At the PBE+D3(BJ) level, TaMoS4 in C2/m shows an a-axis length of 24.48 Å, a cell length b of 3.232 Å, a lattice constant c of 5.605 Å, a theoretical density of 6.230 g/cm3, an average nearest-neighbour interatomic distance of 2.421 Å and a β (conventional cell) of 103.1 deg.
At the PBEsol level, Si substituting for Sb in Ba2AgSb in Fm-3m (1 in 8) shows an a-axis length of 8.172 Å, a doped-site bond distance d_avg, averaged over the 8 nearest neighbours of 3.461 Å and a ΔV_atom/V_atom of -1.339 %.
At the PBEsol level, ordered InP0.6As0.4 in I-4m2 shows an a-axis length of 4.217 Å and a lattice constant c of 29.74 Å.
According to r2SCAN, a lead-for-aluminum substitution (PbAl) (12-fold site) in Pt3Zn3Al2 in Pm (1 in every 8 substituted) has an a-axis length of 5.379 Å, a cell length b of 4.206 Å, a lattice constant c of 5.352 Å, a doped-site bond distance d_avg, averaged over the 12 nearest neighbours of 2.980 Å and a ΔV_atom/V_atom of 4.504 %.
At the PBE+D3(BJ) level, a gallium-for-tin substitution (GaSn) (next to 3 S and 3 Te) in Sn2S2SeTe in P3m1 (12.5% Ga-doped, at a (0001) biaxial strain of +1% (ordered structure's axes)) shows an a-axis length of 3.838 Å, a lattice constant c of 12.18 Å, a doped-site bond distance d_avg, averaged over the 6 nearest neighbours of 2.832 Å and a ΔV_atom/V_atom of 2.364 %.
According to PBEsol, Hf3InN4 in Pm-3m has an a-axis length of 4.559 Å.
At the r2SCAN level, CsCl-type ScAl shows an a-axis length of 3.372 Å. When it is measured, a = 3.45 Å (CsCl type, 298 K).
According to PBE+D3(BJ), WSe2 in P63/mmc (ε_biaxial = -1.2%, strain plane (0001)) has an a-axis length of 3.240 Å and a lattice constant c of 12.85 Å. Measurements on unstrained WSe2 (hexagonal, P63/mmc) find a = 3.28, c = 12.98 Å.
According to PBEsol, ordered AlP0.25As0.75 in Amm2 has an a-axis length of 3.976 Å, a cell length b of 7.952 Å and a lattice constant c of 11.24 Å.
According to LDA, TaWMoAs3 in Pm has an a-axis length of 3.325 Å, a cell length b of 3.351 Å, a lattice constant c of 8.814 Å, a theoretical density of 11.80 g/cm3, an average nearest-neighbour interatomic distance of 2.544 Å and an average distance d_avg from As to the 6 nearest atoms of 2.550 Å.
According to PBEsol, a lead-for-platinum substitution (PbPt) in Cu6Ir3Pt in P-6m2 (25% Pb substitution) has an a-axis length of 2.656 Å, a lattice constant c of 21.36 Å, a doped-site bond distance d_avg, averaged over the 12 nearest neighbours of 2.777 Å and a ΔV_atom/V_atom of 1.468 %.
According to PBEsol, orthorhombic Ag3Sn has an a-axis length of 4.773 Å, a cell length b of 5.943 Å, a lattice constant c of 5.119 Å, a theoretical density of 10.12 g/cm3, an average nearest-neighbour interatomic distance of 2.919 Å and a shortest nearest-neighbor distance of 2.913 Å. Experimentally, it has a = 2.99, c = 4.81 Å (on the paper's own axes) and a density of 9.93 g/cm³ (Cu3Ti type (oP8)).
At the r2SCAN level, an oxygen-for-nitrogen substitution (ON) (site 4 of 6) in Al3InB2N6 in P1 (5.56% O substitution) shows an a-axis length of 4.779 Å, a cell length b of 5.213 Å, a lattice constant c of 5.200 Å, a doped-site bond distance d_avg, averaged over the 2 nearest neighbours of 1.649 Å and a ΔV_atom/V_atom of 0.568 %.
According to PBE, a platinum-for-lithium substitution (PtLi) in Li2PNO6 in R32 (7.14% Pt substitution) has an a-axis length of 4.968 Å, a lattice constant c of 15.73 Å, a doped-site bond distance d_avg, averaged over the 6 nearest neighbours of 2.382 Å and a ΔV_atom/V_atom of 1.717 %.
According to PBE+D3(BJ), Ga2TeSe in P-6m2 has an a-axis length of 3.932 Å and a lattice constant c of 16.39 Å.
At the PBE+D3(BJ) level, AsSbSeTe2 in R3m shows an a-axis length of 4.068 Å, a lattice constant c of 28.77 Å, a theoretical density of 6.415 g/cm3, an average nearest-neighbour interatomic distance of 2.885 Å and a mean interlayer distance of 9.591 Å.
At the PBEsol level, MoReS2Te2 in Imm2 shows an a-axis length of 6.940 Å, a cell length b of 7.220 Å, a lattice constant c of 10.16 Å, a theoretical density of 7.846 g/cm3, an average nearest-neighbour interatomic distance of 2.480 Å and a shortest nearest-neighbor distance of 2.334 Å.
According to PBE+D3(BJ), NbWS3Te in Pmm2 has an a-axis length of 3.296 Å, a cell length b of 12.59 Å, a lattice constant c of 5.669 Å, a theoretical density of 7.066 g/cm3, an average nearest-neighbour interatomic distance of 2.476 Å and an average distance d_avg from Te to the 3 nearest atoms of 2.730 Å.
At the PBE level, MgZnTe2 in Cm shows an a-axis length of 7.740 Å, a cell length b of 4.472 Å, a lattice constant c of 14.77 Å, a theoretical density of 4.480 g/cm3, an average nearest-neighbour interatomic distance of 2.725 Å and an average distance d_avg from Te to the 4 nearest atoms of 2.749 Å.
According to PBEsol, ordered Mg0.5Zn0.5O in P3m1 has an a-axis length of 3.268 Å, a lattice constant c of 5.127 Å, a theoretical density of 4.260 g/cm3, an average nearest-neighbour interatomic distance of 1.973 Å and an average distance d_avg from Mg to the 4 nearest atoms of 1.973 Å.
At the r2SCAN level, a lead-for-aluminum substitution (PbAl) (site 2 of 3) in ordered Ga0.5Al0.5P in P3m1 (1 in every 9 substituted) shows an a-axis length of 3.894 Å, a lattice constant c of 19.08 Å, a doped-site bond distance d_avg, averaged over the 4 nearest neighbours of 2.675 Å and a ΔV_atom/V_atom of 2.314 %.
According to PBE, KBr in Pm-3m has an a-axis length of 4.041 Å, a theoretical density of 2.996 g/cm3, an average nearest-neighbour interatomic distance of 3.499 Å and an average distance d_avg from K to the 8 nearest atoms of 3.499 Å. In experiments on KBr (rocksalt, Fm-3m), the density is 2.75 g/cm³.
According to PBE+D3(BJ), Bi substituting for Te in Ga4TeSe2S in P3m1 (1 in 4) has an a-axis length of 3.783 Å, a lattice constant c of 16.16 Å, a doped-site bond distance d_avg, averaged over the 3 nearest neighbours of 2.727 Å and a ΔV_atom/V_atom of -0.280 %.
According to PBE, a niobium-for-hafnium substitution (NbHf) in zircon-type HfSiO4 (12.5% Nb substitution) has an a-axis length of 6.626 Å, a lattice constant c of 5.992 Å, a doped-site bond distance d_avg, averaged over the 8 nearest neighbours of 2.184 Å and a ΔV_atom/V_atom of -0.082 %.